{"compound": "scission of a ring bond in cyclo[CCHCHCHCHCH]*, yielding CHCHCHCCHCH*, on Ru(10-11)", "method": "rev-vdW-DF2", "C–C distance at the transition state (breaking bond) [Å]": 1.96, "imaginary frequency of the transition state (magnitude, rigid slab) [cm-1]": 358, "net adsorbate charge at the transition state from Bader analysis [e]": -0.89, "ZPE correction to E_a,fwd [eV]": -0.09}